crystal  case  method  remark  shift in C 1s core-electron binding energy from that of C bonded to 3 H and C in gas-phase Zr(NEtMe)4 [eV]
amorphous SiO2 with 4.1 OH per nm²  C atom (in C6H16N2Zr; bonded to 3 H and C; one of 2 alike) of the adsorbed product of the step O-H* + O-Zr(NEtMe)3* → (O)2Zr(NEtMe)2* + HNEtMe (earlier: Zr(NEtMe)4 binds at O-H and loses NEtMe as HNEtMe), coverage 0.69 per nm²  PBEsol ΔSCF on r2SCAN+rVV10 geometries  not checked against measurements; one small patch, and a learned potential made the glass; the surface is metastable, as it has a lower form; the product may have lower forms  -0.05